DFT results

Ra3GaN3 (P63/m) / r²SCAN+rVV10 / interband ε_2 at 0.5 eV 0.75 / interband ε_2 at 0.75 eV 2.5 / interband ε_2 at 1 eV 2.8 / interband ε_2 at 1.25 eV 3.3 / interband ε_2 at 1.5 eV 4.3 / interband ε_2 at 2 eV 3.2
TaPd15Sn4 (P4/mmm) / r2SCAN / interband ε_2 at 3 eV 14 / interband ε_2 at 5 eV 6.4
tetragonal MgNiCu4Zn2 (P4/mmm) / r2SCAN / interband ε_2 at 3 eV 9.8 / interband ε_2 at 5 eV 5.6
orthorhombic Yb3Cu6Sn5 (Immm) / r2SCAN / interband ε_2 at 0.5 eV 72 / interband ε_2 at 0.75 eV 49 / interband ε_2 at 1 eV 34 / interband ε_2 at 1.25 eV 27 / interband ε_2 at 1.5 eV 24 / interband ε_2 at 2 eV 18
La3Al2Si4 (C2/m) / r2SCAN / interband ε_2 at 0.5 eV 66 / interband ε_2 at 0.75 eV 45 / interband ε_2 at 1 eV 36 / interband ε_2 at 1.25 eV 32 / interband ε_2 at 1.5 eV 26 / interband ε_2 at 2 eV 13
cubic RhPdCuAl (F-43m) / r2SCAN / interband ε_2 at 3 eV 11 / interband ε_2 at 5 eV 4.8
LaGa6 (P4/nbm) / r2SCAN / interband ε_2 at 3 eV 23 / interband ε_2 at 5 eV 6.6
monoclinic ScPd4Sn (C2/m) / r2SCAN / interband ε_2 at 0.5 eV 54 / interband ε_2 at 0.75 eV 44 / interband ε_2 at 1 eV 40 / interband ε_2 at 1.25 eV 25 / interband ε_2 at 1.5 eV 24 / interband ε_2 at 2 eV 17
tetragonal Sc2Mg2PdPt2Zn (P-4m2) / r2SCAN / interband ε_2 at 0.5 eV 109 / interband ε_2 at 0.75 eV 51 / interband ε_2 at 1 eV 28 / interband ε_2 at 1.25 eV 16 / interband ε_2 at 1.5 eV 11 / interband ε_2 at 2 eV 6.2
cubic Ca6InO8 (Fm-3m) / r2SCAN / interband ε_2 at 3 eV 0.00 / interband ε_2 at 5 eV 0.47
tetragonal BaZnIn2Sn (I4mm) / r2SCAN / interband ε_2 at 0.5 eV 69 / interband ε_2 at 0.75 eV 28 / interband ε_2 at 1 eV 24 / interband ε_2 at 1.25 eV 27 / interband ε_2 at 1.5 eV 27 / interband ε_2 at 2 eV 28
trigonal La2YBi3 (P-3m1) / r²SCAN+rVV10 / interband ε_2 at 3 eV 13 / interband ε_2 at 5 eV 9.7
MgNb5Ru6 (Immm) / r2SCAN / interband ε_2 at 0.5 eV 88 / interband ε_2 at 0.75 eV 76 / interband ε_2 at 1 eV 42 / interband ε_2 at 1.25 eV 31 / interband ε_2 at 1.5 eV 31 / interband ε_2 at 2 eV 34
orthorhombic YIr3Si2 (Imma) / r2SCAN / interband ε_2 at 0.5 eV 46 / interband ε_2 at 0.75 eV 19 / interband ε_2 at 1 eV 18 / interband ε_2 at 1.25 eV 19 / interband ε_2 at 1.5 eV 19 / interband ε_2 at 2 eV 16
monoclinic HfCuZn11 (C2/m) / r2SCAN / interband ε_2 at 3 eV 24 / interband ε_2 at 5 eV 5.8
hexagonal ThRhGa (P-62m) / r2SCAN / interband ε_2 at 3 eV 16 / interband ε_2 at 5 eV 12
tetragonal Mg4AuGa (P4/mmm) / r2SCAN / interband ε_2 at 0.5 eV 70 / interband ε_2 at 0.75 eV 59 / interband ε_2 at 1 eV 45 / interband ε_2 at 1.25 eV 24 / interband ε_2 at 1.5 eV 14 / interband ε_2 at 2 eV 7.7
Nb5Ge3B (P63/mcm) / r2SCAN / interband ε_2 at 3 eV 15 / interband ε_2 at 5 eV 13
hexagonal Nb4NiInC2 (P-6m2) / r2SCAN / interband ε_2 at 3 eV 21 / interband ε_2 at 5 eV 13
orthorhombic Mg2Pb (Pnma) / r2SCAN / interband ε_2 at 0.5 eV 11 / interband ε_2 at 0.75 eV 11 / interband ε_2 at 1 eV 18 / interband ε_2 at 1.25 eV 23 / interband ε_2 at 1.5 eV 31 / interband ε_2 at 2 eV 45
inverse Heusler Mn2RhGa / r2SCAN / interband ε_2 at 0.5 eV 40 / interband ε_2 at 0.75 eV 21 / interband ε_2 at 1 eV 13 / interband ε_2 at 1.25 eV 15 / interband ε_2 at 1.5 eV 15 / interband ε_2 at 2 eV 15
MgRuGa (I4mm) / r2SCAN / interband ε_2 at 0.5 eV 12 / interband ε_2 at 0.75 eV 11 / interband ε_2 at 1 eV 15 / interband ε_2 at 1.25 eV 22 / interband ε_2 at 1.5 eV 24 / interband ε_2 at 2 eV 13
hexagonal Y3RhPtIn3Ge (P-6) / r2SCAN / interband ε_2 at 3 eV 14 / interband ε_2 at 5 eV 8.1
hexagonal ZrCuGa (P6_3/mmc) / r2SCAN / interband ε_2 at 3 eV 18 / interband ε_2 at 5 eV 11
orthorhombic ScAu (Cmcm) / r2SCAN / interband ε_2 at 0.5 eV 53 / interband ε_2 at 0.75 eV 55 / interband ε_2 at 1 eV 50 / interband ε_2 at 1.25 eV 30 / interband ε_2 at 1.5 eV 21 / interband ε_2 at 2 eV 12
orthorhombic HfMoAl (Amm2) / r2SCAN / interband ε_2 at 3 eV 17 / interband ε_2 at 5 eV 8.8
cubic Ti4Ni2C (Fd-3m) / r2SCAN / interband ε_2 at 3 eV 20 / interband ε_2 at 5 eV 8.5
tetragonal Ca2ScPt4Si3 (P-4m2) / r2SCAN / interband ε_2 at 3 eV 11 / interband ε_2 at 5 eV 7.4
ScPt2Zn2 (P21/m) / r2SCAN / interband ε_2 at 3 eV 13 / interband ε_2 at 5 eV 10
monoclinic SrAu11Zn (C2/m) / r2SCAN / interband ε_2 at 3 eV 7.8 / interband ε_2 at 5 eV 5.1
orthorhombic Li2PtH2 (Immm) / r2SCAN / interband ε_2 at 3 eV 0.91 / interband ε_2 at 5 eV 3.9
tetragonal ScNi4Zn8 (I4/mmm) / r2SCAN / interband ε_2 at 0.5 eV 70 / interband ε_2 at 0.75 eV 38 / interband ε_2 at 1 eV 24 / interband ε_2 at 1.25 eV 17 / interband ε_2 at 1.5 eV 14 / interband ε_2 at 2 eV 18